First-principles data

| crystal | space group | case | method | remark | result |
|---|---|---|---|---|---|
| reaction in water in which Cl2 oxidizes the Si–H bond of SiH(SiH3)2–H (a molecular model of silicon) | - | oxidation by a one-step mechanism, 1 mol dm⁻³ etchant, 3 explicit water molecules added | DLPNO-CCSD(T)/CBS//B3LYP-D4 plus ωB97M-V/SMD solvation | this method missed its lab check; the change with temperature is unreliable | log10 of the reaction rate per bond in 1/s from the Eyring equation at 80 °C with 1 M etchant 3.5 |
| polar dissociation of an isolated IrI2 molecule to IrI⁺ and I⁻ by electron impact | - | - | r2SCAN-D4//ωB97X-D3(BJ) | not checked against measurements | minimum energy thermochemically required for the reaction at 0 K 8.49 eV |
| gas-phase dissociative electron attachment e⁻ + Ru(iPrCp) → Ru + iPrCp⁻ | - | - | ωB97M-V//ωB97X-D3(BJ) | not checked against measurements; an atom's spin-orbit lowering may be too small | minimum energy thermochemically required for the reaction at 0 K 1.59 eV |
| gaseous Hhfac | - | 10 Pa in 100 Pa of N2, Hhfac: hexafluoroacetylacetone (enol), hfac: hexafluoroacetylacetonate | unimolecular rate theory on ωB97M-V//PBE0-D3(BJ) | this method missed its lab check on main-group rates; faster routes may be missing | log10 of the upper limit to the total single-step unimolecular decomposition rate in s⁻¹ at 100 °C -31.6; log10 of the upper limit to the total single-step unimolecular decomposition rate in s⁻¹ at 200 °C -20.5; log10 of the upper limit to the total single-step unimolecular decomposition rate in s⁻¹ at 300 °C -13.2; log10 of the upper limit to the total single-step unimolecular decomposition rate in s⁻¹ at 400 °C -8.1; temperature giving an upper bound of 0.01 s⁻¹ on the total first-order rate constant for one-step unimolecular decomposition 575 °C |
| a-In-Ga-O (cation ratio In:Ga = 1:1) | - | O atom (bonded to 4 In at 2.17 to 2.31 Å), defect-free, melt-quenched sample 4 | r2SCAN with semicore states | such values missed their lab check; a learned potential made the glass | ¹⁷O quadrupole coupling constant (C_Q) -1.72 MHz |
| isolated Mo adatom on Cu(100) covered with 0.25 ML of Cl | - | - | PBEsol | not checked against measurements; the added element's arrangement is assumed | hopping barrier along the easiest diffusion direction 0.600 eV |
| the Σ5 (430)/(100)[001] asymmetric tilt grain boundary in diamond-cubic Si | - | - | HSE06 | from thin grains and few k-points, so it can be tenths of an eV off | computed electronic band gap 1.29 eV; topmost occupied level with respect to the bulk VBM -0.10 eV; energy of the lowest empty state relative to the bulk conduction-band edge 0.08 eV |
| rock-salt MgO supercell with 1 of its 16 Mg atoms replaced by Sr | - | stress-free, space group Im-3m, pseudocubic axes a ≤ b ≤ c | PBEsol on r2SCAN+rVV10 geometries | this method missed its lab check | electronic dielectric constant along a 3.29; ion-clamped dielectric constant along b 3.29; ε_∞ along c 3.29 |
| adsorbate-free Ru(0001) | - | C atom (bonded to 2 H, C and Ga, and to Ru of the surface; one of 3 alike) of intact adsorbed GaEt3, adsorbed at an areal density of 0.99/nm² | PBEsol ΔSCF on r2SCAN+rVV10 geometries | its lab check passed, but had no case like this; at best metastable, as a reacted form is lower | C 1s core-electron binding energy (CEBE) from E_F on a scale anchored to one measured line 283.61 eV |
| clean molybdenum (110) surface | - | reaction RuCpEt(CO)2 → Ru(C5H5)Et(CO)* + CO* (RuCpEt(CO)2 = dicarbonyl(cyclopentadienyl)(ethyl)ruthenium), 1.12 nm² of surface per supercell | RPBE//r2SCAN+rVV10 | r2SCAN+rVV10 missed its lab check on barriers | E_TS − E_IS, with the adsorbed state as initial state (IS) 0.09 eV; ΔE_TS (vs. separated reactants) -1.25 eV |
| short-circuited Al(001)/BaTiO3(001)/Al(001) capacitor with a tetragonal P4mm film | - | 17 cation planes thick, ending in BaO, fcc Al strained to fit the film, abrupt single-domain model | TASK on r2SCAN+rVV10 geometries | the same calculation in HSE06 missed its lab check; an electrode reconstructed; sensitive to spin; carriers spilled into the film in r2SCAN+rVV10, so barriers and fields reflect a pinned band edge, not the interface; rough, as the potential in the film isn't linear | Φ_n (P pointing away from the interface) -0.36 eV; n-type SBH (polarization into the interface) -0.39 eV; hole Schottky barrier height with polarization pointing away from the interface 2.93 eV; E_F − E_V at the interface that the polarisation points towards 2.96 eV |
| H_O (one H on an O site) in amorphous In2O3 | - | averaged over sites | HSE06 (relaxed in HSE06) + transition-state theory with r2SCAN prefactors | a learned potential made the glass; not checked against measurements; in r2SCAN it would probably ionise first at some sites | lg(k/s⁻¹) at 100 °C of the lowest-barrier reaction turning metal-bound H into hydroxyl, q = +1 -2.3; lg(k/s⁻¹) at 250 °C of the lowest-barrier reaction turning metal-bound H into hydroxyl, q = +1 2.1; lg(k/s⁻¹) at 400 °C of the lowest-barrier reaction turning metal-bound H into hydroxyl, q = +1 4.6 |
| indium-doped wurtzite AlN (33.3% of cation sites) | - | (0001)-oriented film at -1% biaxial strain, single Al32In16N48 special quasirandom structure | r2SCAN+rVV10 | - | Al effective coordination number 4.0; mean bond length at Al sites 1.899 Å; In effective coordination number 4.0; mean bond length at In sites 2.119 Å; N effective coordination number 3.7; mean bond length at N sites 1.942 Å |
| alpha-quartz SiO2 | P3_221 | P_Si-H_i, charge 0, atom: P with 1 H at 1.40 Å and 4 O at 1.59 to 1.67 Å, part of the defect | r²SCAN | - | net Bader charge on P in the ground state 3.58 e |
| a-InGaZnO4 at a low density of 4.75 g/cm³ | - | O atom (neighbours Ga at 1.81 Å (which has 3 O), Zn at 1.91 Å (4 O), In at 2.08 Å (5 O); 3.01 Å from the defect) at an O vacancy (charge +1; the missing O was bonded to 1 In and 2 Ga; nearest metals In at 1.8 Å, Ga at 1.8 Å, Ga at 2.8 Å, Ga at 3.2 Å and Zn at 3.6 Å) | r²SCAN | not checked against measurements; a learned potential made the glass; this form is never the stable one in HSE06 | one-third of the trace of the ¹⁷O hyperfine tensor -39.1 MHz; oxygen-17 principal hyperfine parameter A of smallest magnitude -28.9 MHz; intermediate-magnitude principal component of the oxygen-17 hyperfine interaction -29.1 MHz; largest-magnitude principal component of the oxygen-17 hyperfine interaction -59.4 MHz |
| reaction iPr-amd* → CH3CH(CH3)NC(CH2)NCH(CH3)CH3* + H* on Si-terminated NiSi2(111) | - | iPr-amd: N,N'-diisopropylacetamidinate | harmonic transition-state theory on optB88-vdW//rev-vdW-DF2 | the same calculation in rev-vdW-DF2 missed its lab check on barriers | 200 °C forward rate constant, log10(k/s⁻¹) 5.4; 300 °C forward rate constant, log10(k/s⁻¹) 6.7; 400 °C forward rate constant, log10(k/s⁻¹) 7.6; log10 of the site-normalized backward rate constant in s⁻¹ at unit coverages, 300 °C 6.5 |